Computed values

[HSE] Br3GeLi in R3c, rhombohedral: calculated least direct gap = 3.96 eV
[r²SCAN+rVV10] AlN4Nb2Sc in P-3m1, trigonal: volume = 10.1 Å³/atom
[r²SCAN+rVV10 with independent particles and HSE06's gap] Cu3TaTe4 in P-43m, cubic, gap: HSE06, wavelength: 1550, thickness: 500: spread of the onset of absorption between polarisations = 0.00 eV, absorption coefficient at 1550 nm = 0.00 per μm, limiting solar efficiency of a film 500 nm thick = 12.1 %, electronic permittivity by independent particles = 9.29
[r²SCAN] B2K2O6Zr in R-3m, rhombohedral (remark: without LO-TO splitting): highest zone-center phonon frequency = 1217 cm-1